Calculated properties

We ran r²SCAN with semicore states on an O atom (bonded to 1 In and 2 Ga at 1.83 to 2.22 Å) in non-crystalline In–Ga–Zn oxide with [In]:[Ga]:[Zn] = 1:2:1 (defect-free, quenched sample 4) (remark: such values missed their lab check; a learned potential made the glass) and found that its ¹⁷O C_Q is 5.30 MHz.

We ran ωB97M-V/SMD//B3LYP-D4 with 12 explicit outer waters on the aqueous equilibrium [Zr(OH)2(H2O)6]²⁺ + NO3⁻ + H⁺ ⇌ [Zr(NO3)(OH)(H2O)5]²⁺ + 2 H2O (ligand, in any protonation state: nitrate) (remark: not checked against measurements, and ωB97M-V/SMD's mean absolute error on binding constants is 1.8 log units) and found that its decimal logarithm of the equilibrium constant K at 25 °C is 1.7 and its Δ_rG° at 25 °C is -9.7 kJ mol⁻¹.